First-principles data

Compound  Symmetry  System  Functional  Remark  Result
alpha-Al2O3  -  Fe_Al, spin-polarized, total moment 4 μB at charge state -1 and 3 μB at charge state -2  HISS  such barriers missed their lab check, and real ones can be far lower  classical electron capture barrier at charge -1 from the configuration coordinate diagram 0.00 eV; Marcus barrier for electron capture in charge state -1 0.00 eV
OH-terminated amorphous SiO2 (4.1 OH nm⁻²)  -  reaction [C8H17O3P]H* + RuO4 → [C8H17O3P]ORuO2(OH)* at a full inhibitor layer of octylphosphonic acid (bound by OctPO3H2 + OH* → PC8H18O3* + H2O; 4.1 per nm²), less one molecule per cell,, surface cell area 1.45 nm²  r2SCAN+rVV10  an unconfirmed saddle; one patch of a glass that a learned potential made; the reference layer relaxed to a lower form; the slab has a lower form  transition-state Bader charge of the reacting C atom -0.09 e; transition-state Bader charge of the reacting H atom 0.41 e
Y-doped wurtzite GaN with Y on 16.7% of cation sites  -  (0001) film, εxx = εyy = 0%, single SQS cell (Ga40Y8N48), single ferroelectric domain  PBEsol  not checked against measurements  e33 1.35 C/m²; e31 -0.57 C/m²; e15 -0.34 C/m²; effective thin-film piezoelectric coefficient e31,f -1.13 C/m²
single interstitial Mo atom in a-La2O3  -  total cell charge +4, mean over cells of the lowest-energy site  r2SCAN  this method missed its lab check; a learned potential made the glass  nearest-neighbor distance of Mo 1.95 Å
polar orthorhombic ZrO2 (space group 29) with cation-site Y at 6.25% and compensating O vacancies on 1.56% of the O sublattice  -  (001) film, in-plane biaxial strain -1%, a single quasi-random Zr30Y2O63 configuration  LDA  not checked against measurements  mean static relative permittivity at constant strain 24.5; through-thickness static dielectric constant at fixed strain 28.0; tr(ε∞)/3 5.40; κ along the long axis a (static, fixed strain) 20.4; static dielectric constant along b at fixed strain 25.2; low-frequency dielectric constant along [001], the polar axis, at constant strain 28.0
GaMe3 adsorbed on Si(111), with one CH3 on each top Si atom  -  non-dissociative adsorption, θ = 0.87 nm⁻²  HSE06-D3//r2SCAN+rVV10  not checked against measurements  E_ads (negative for stable adsorption) -0.46 eV
monoclinic HfO2 (P21/c) missing 3.12% of its O atoms, with the resulting vacancies uncompensated  -  in-plane lattice fixed to that of the (001)-oriented polar phase under -2% biaxial strain, own lowest-energy orientation, Hf32O62 supercell  LDA  not checked against measurements  mean static relative permittivity at constant strain 17.2; clamped out-of-plane static dielectric constant with the long axis normal to the film and the 2-fold axis in-plane 14.5; tr(ε∞)/3 5.60; smallest principal component of the clamped static dielectric tensor 14.3; second-largest principal static permittivity at constant strain 18.1; highest principal component of the static clamped-strain permittivity 19.2
H-capped In0.5Ga0.5P(001)-2×2  -  reaction SiH4(g) + H* → SiH3* + H2(g) (exchange with a surface group; the molecule's H atom bonds to the surface group's H atom, and the rest of the molecule stays on the surface) at a surface P atom, one H per dimer, 1.28 nm² cell  r2SCAN+rVV10  not checked against measurements; one random arrangement of the alloy  barrier height referenced to the adsorbed state 1.64 eV; TS energy vs. separated reactants 1.37 eV; energy barrier of the reverse surface reaction, from adsorbed products 1.27 eV; overall kinetic barrier for reaction and desorption (largest cumulative climb between any state and a later one) 1.64 eV
amorphous oxide with a metal composition of In:Ga:Zn = 4:2:3  -  Zn atom (neighbours O at 1.94, 2.06 and 2.08 Å; H at 1.63 Å; nearest metal In at 3.13 Å; 1.63 Å from the defect) at interstitial H (charge -1; as H on metal; nearest metals Zn at 1.6 Å, In at 1.9 Å, In at 2.4 Å, In at 3.1 Å and In at 3.2 Å)  r2SCAN  such values missed their lab check; a learned potential made the glass; usually not the lowest form at this charge; includes a lasting rearrangement of the glass  ⁶⁷Zn quadrupolar coupling constant C_Q -19.2 MHz; EFG asymmetry parameter η 0.50
B3 AlP  -  F_P, charge state +2, off-center F, free-carrier scattering neglected, defect concentration 1×10²⁰ cm⁻³  PBEsol (partly with r2SCAN force constants) + T-matrix and Boltzmann transport  the same calculation in r2SCAN missed its lab check on dopants that give free carriers  lattice thermal conductivity at 300 K with defect scattering from the mass difference only 78.4 W m-1 K-1
the reaction star-C4* → CCC* + C* on Si-terminated PtSi(011) (axes b < a < c)  -  star-C4: three bare carbon atoms around a fourth  r2SCAN+rVV10//rev-vdW-DF2  not checked against measurements; the surface itself rearranges  surface reaction energy ΔE, each adsorbate in its own cell -0.86 eV
amorphous oxide with a metal composition of In:Ga:Zn = 1:2:1  -  Ga atom (bonded to 5 O; to 4 O without the defect; 2.86 Å from the defect) at an O vacancy (charge 0; the missing O was bonded to 1 In and 2 Ga; nearest metals In at 1.6 Å, Ga at 1.7 Å, Ga at 2.9 Å, In at 3.1 Å and Zn at 3.4 Å)  HSE06 on r2SCAN geometries  such values missed their lab check; a learned potential made the glass; includes a lasting rearrangement of the glass  nuclear quadrupole coupling constant C_Q of ⁷¹Ga 22.7 MHz
a single Ru adatom on Cu(111) with a quarter monolayer of O  -  -  transition-state theory on PBEsol with r2SCAN+rVV10's prefactor  not checked against measurements; the adatom is metastable, as it's lower once it enters or rearranges the surface; the added element's arrangement is assumed  single-path hopping rate in the most favourable direction at 25 °C 2.1e-15 s⁻¹; single-path hopping rate in the most favourable direction at 100 °C 8e-10 s⁻¹; single-path hopping rate in the most favourable direction at 250 °C 0.0018 s⁻¹; single-path hopping rate in the most favourable direction at 400 °C 6.2 s⁻¹
two-atom system of uncharged As and Rh in free space  -  lowest state found, V(r)/(Z_1Z_2e²/4πε_0r)  scalar-relativistic r2SCAN  not checked against measurements  screening function Φ(R = 0.7 Å) 0.0224; screening function Φ(R = 0.8 Å) 0.0157; screening function Φ(R = 0.9 Å) 0.0111; screening function Φ(R = 1 Å) 0.00772; screening function Φ(R = 1.1 Å) 0.00525; screening function Φ(R = 1.2 Å) 0.00348
Ge(100)-(2×1), with one H on each dimer atom  -  etch step (*Ge)2(*GeH)GeH + H2(g) → (*Ge)2GeH2 + *GeH2 (H2 breaking the Ge-Ge dimer bond), 1.28 nm² cell  transition-state theory on RPBE//r2SCAN+rVV10  r2SCAN+rVV10 missed its lab check on barriers  log10 of the elementary-step rate per free surface site in s⁻¹ from the gas at p = 1 Torr and T = 25 °C -29.0; log10 of the elementary-step rate per free surface site in s⁻¹ from the gas at p = 1 Torr and T = 250 °C -14.1; log10 of the elementary-step rate per free surface site in s⁻¹ from the gas at p = 1 Torr and T = 600 °C -6.1
gas-phase DI channel e⁻ + SnCl3(NCO) → 2e⁻ + SnCl2(NCO)⁺ + Cl  -  -  PBE0-D3(BJ)//ωB97X-D3(BJ)  not checked against measurements  thermochemical threshold at 0 K 12.15 eV
clean (110)-oriented RuAl surface  -  C atom (bonded to 3 H and C; one of 2 alike) of intact adsorbed HNEt2, adsorption density 1.00 nm⁻²  PBEsol ΔSCF on r2SCAN+rVV10 geometries  its lab check passed, but had no case like this  binding energy Eb of the carbon 1s level with respect to the Fermi energy after calibration to one experimental line 284.90 eV
TaSi2  P6222, #180  solute Ag atoms, chemical-potential range limited by precipitation of the pure elements or by vacancies forming spontaneously, without other compounds as competing phases  r2SCAN  this method missed its lab check; this route is in doubt  Ta-rich equilibrium activation enthalpy of diffusion via V_Ta, with its most stable site as the zero of energy 11.66 eV; Si-rich equilibrium activation enthalpy of diffusion via V_Ta, with its most stable site as the zero of energy 8.22 eV
clean NiAl (110) facet  -  reaction MoCl5 → MoCl4* + Cl* at a full inhibitor layer of aniline (bound by aniline → C6H6N* + ½ H2; 4.3 per nm²), surface cell area 0.92 nm²  r2SCAN+rVV10  not checked against measurements; the inhibitors move aside, over an unknown barrier; the top may be a constrained point on the way into the layer  apparent activation energy relative to the separated reactants 1.06 eV
bare (110) face of molybdenum  -  reaction MoOF4 → MoOF3* + F* at a full inhibitor layer of aniline (bound by aniline → C6H6N* + ½ H2; 2.6 per nm²), surface cell area 1.54 nm²  optB88-vdW//r2SCAN+rVV10  not checked against measurements; its electronic state is in doubt; the adsorbed precursor is ionized, so this holds only at about one per cell; the inhibitors move aside, over an unknown barrier; the top may be a constrained point on the way into the layer  surface reaction barrier starting from the adsorbed state 1.20 eV
vacuum-separated Hf0.5Zr0.5O2 (-111) slab containing 2 cation layers and constructed from the monoclinic structure (space group P21/c)  -  Hf and Zr alternating plane by plane, 4 surface O swapped for 2 F apiece on each side of a cell of area 44 Å²  r2SCAN+rVV10  not checked against measurements; it may have no barrier to the lower form; only metastable; the k-mesh can miss a band edge  electron affinity (E_vac − bulk EC), higher-E_vac face 5.95 eV; electron affinity from the bulk CBM at the surface with the lower vacuum level 5.41 eV
Mo(NMe2)4 adsorbed on amorphous Si2N2O with 1.7 NH2, 3.4 OH and 3.4 NH per nm²  -  non-dissociative adsorption, θ = 0.85 nm⁻²  HSE06-D3//r2SCAN+rVV10  not checked against measurements; one small patch, and a learned potential made the glass; the surface is metastable, as it has a lower form  E_ads (negative for stable adsorption) -0.93 eV
gaseous GeCl2(OH2)  -  name: aquadichlorogermanium  ωB97X-D3(BJ)  -  Hirshfeld charge on Ge 0.30 e; Hirshfeld partial charge on each chlorine atom -0.24 e; Hirshfeld charge on the aqua ligand 0.18 e
bare Ru(0001)  -  Hf atom (in C13H17HfO; bonded to O and 10 C, and to 2 Ru of the surface) of reacted Hf(MeCp)2Me(OMe) (split into C13H17HfO (on Ru) and CH3 (on Ru)), coverage 0.63 per nm²  PBEsol ΔSCF on r2SCAN+rVV10 geometries  not checked against measurements; other products may be lower; less sure for a transition metal in a compound  core-level Hf 4f7/2 binding-energy shift (relative to Hf bonded to O and 11 C in gaseous Hf(MeCp)2Me(OMe), after adding the adsorbate-free surface's work function) 0.13 eV